Calculated properties

Q: What does DFT-r2SCAN give for Sc4Hf3O12 (P-1)?
A: The formation energy is -3.7 eV/atom.

Task: estimate the HSEsol result for ordered In16SbTe7.5S15.5 (Pmm2).
Answer: formation energy -0.5 eV/atom

Task: estimate the DFT-r2SCAN result for Zn19Sn(CN2)20 (P1).
Answer: formation energy -0.1 eV/atom

Q: What does DFT-HSE06 give for Li4(BH4)(NH2)3 (I213)?
A: The formation energy is -0.5 eV/atom.

Task: estimate the DFT-r2SCAN result for SrCaLa2Sb2Te2 (I4/mmm).
Answer: formation energy -1.7 eV/atom

Task: estimate the r²SCAN+rVV10 result for BiAl(BO3)2 (R-3).
Answer: formation energy -2.5 eV/atom

Task: estimate the r²SCAN+rVV10 result for Bi3SbS6 (Pmc21).
Answer: formation energy -0.4 eV/atom

Task: estimate the DFT-r2SCAN result for KSr3Pb3Cl13 (R3).
Answer: formation energy -2.1 eV/atom